Calculated properties

[HSE06 on r2SCAN geometries] amorphous In-Ga oxide (In:Ga = 1:5), Ga atom (bonded to 4 O; 2.88 Å from the defect) at an O vacancy holding two H (charge +2; as one H on metal and a hydroxyl; the missing O was bonded to 3 Ga; nearest metals Ga at 1.9 Å, Ga at 2.2 Å, Ga at 2.3 Å, In at 3.5 Å and Ga at 3.7 Å) (remark: such values missed their lab check; a learned potential made the glass): quadrupole coupling C_Q of ⁷¹Ga = -16.0 MHz
[HSE06 on r2SCAN geometries] Ga₂O₃ with an amorphous structure, Ga atom (bonded to 4 O; 3.40 Å from the defect) at interstitial H (charge -1; as a hydroxyl; nearest metals Ga at 2.5 Å, Ga at 2.6 Å, Ga at 2.9 Å, Ga at 3.2 Å and Ga at 3.2 Å) (remark: such values missed their lab check; a learned potential made the glass; it may ionize in a larger cell; metals trap two of the electrons): quadrupole coupling C_Q of ⁷¹Ga = -18.4 MHz
[r2SCAN with semicore states] amorphous In-Ga oxide (In:Ga = 2:1), Ga atom (bonded to 4 O at 1.80 to 1.97 Å), defect-free, quenched sample 5 (remark: such values missed their lab check; a learned potential made the glass): quadrupole coupling C_Q of ⁷¹Ga = 33.9 MHz
[DFT-r2SCAN] amorphous In-Ga-Zn-O (In:Ga:Zn = 1:2:1), Ga atom (neighbours O at 1.84, 1.89 and 1.91 Å; H at 1.55 Å; nearest metal Zn at 2.95 Å; 1.55 Å from the defect) at an O vacancy holding one H (charge +1; as H on metal; the missing O was bonded to 1 In and 2 Ga; nearest metals Ga at 1.8 Å, Ga at 2.2 Å, In at 3.3 Å, In at 3.4 Å and Ga at 3.5 Å) (remark: such values missed their lab check; a learned potential made the glass): quadrupole coupling C_Q of ⁷¹Ga = -29.0 MHz, field-gradient asymmetry η = 0.18